* Si3Ge (space group P-4m2) in which Sb replaces 6.25% of the Ge atoms (7.5×10²⁰ cm⁻³), ordered alloy, periodic array of neutral dopants, at the undoped r2SCAN lattice, no spin-orbit coupling: LAK on r2SCAN geometries (remark: not checked against measurements; the sampled k-points may miss some valleys) Fermi level above the conduction band edge 0.421 eV
* amorphous In-Ga-Zn oxide (In:Ga:Zn = 3:1:1), O atom (bonded to 2 In and 1 Ga; 2.73 Å from the defect) at an O vacancy (charge 0; the missing O was bonded to 3 In and 1 Ga; nearest metals In at 2.1 Å, In at 2.1 Å, Ga at 2.2 Å, In at 2.4 Å and In at 2.6 Å): r²SCAN (remark: such values missed their lab check; a learned potential made the glass; it may ionize in a larger cell; the sign means little, as η is near 1) quadrupole coupling C_Q of ¹⁷O -4.02 MHz, field-gradient asymmetry η 0.97